First-principles data

When ordered Fe5Al0.5Ga2.5 (space group Immm) is calculated with mBEEF, the total magnetic moment per atom is 1.49 μB per atom.
When CoIrZr2 (space group R-3m) is calculated with DFT-HSE06, the mean atomic volume is 17.4 Å^3/atom.
When CaAg6Ge2 (space group P4/mmm) (-1% biaxial strain in the (001) plane) is calculated with HSE12s, the electronic DOS in a window of about ±0.2 eV centered on the Fermi energy is 0.246 states/eV per atom, the strain energy Es is 1.070 meV per atom and the direction-averaged in-plane stress σip (positive for tension) is -0.868 GPa.
We ran DFT-r2SCAN on Au2Pt4Se3S3 (space group P3m1) and found that its theoretical energy gap is 0.00 eV.
When Ti3Ni3PtSb4 (space group Cm) is calculated with GW (G₀W₀@r²SCAN), the theoretical smallest valence-to-conduction band gap at the same k-point is 1.169 eV.
We ran DFT-HSE06 on InAuPd (space group I4mm) (remark: doubtful: it includes the strain energy of another functional's geometry) and found that its ΔHf is -0.45 eV/atom.
We ran DFT (LDA) on BiAgTe2 (space group R-3m) (started as P-3m1) and found that its ΔHf is -0.13 eV/atom.
We ran rSCAN on GaRhNbLi (space group F-43m) and found that its average electron effective mass is 0.28 m₀.
We ran DFT-r2SCAN on Zr2Y2O7 pyrochlore (+3.6% uniaxial strain along [001], other dimensions held) and found that its theoretical smallest valence-to-conduction band gap at the same k-point is 3.384 eV.
When Cd5ZnSTe5 (space group P3m1) is calculated with PET-OMat-S+D3(BJ) (machine-learned potential), the ΔHf is -0.38 eV/atom.
We ran PBEsol+SOC on Pt3PdFe4 (space group P4mm) and found that its total magnetic moment per atom is 1.57 μB per atom.
When dhcp Al (space group P63/mmc) (+2.25% biaxial strain in the (0001) plane) is calculated with DFT (LDA), the frequency of the lowest Γ-point optical mode (negative values denote imaginary frequencies) is 86.28 cm^-1.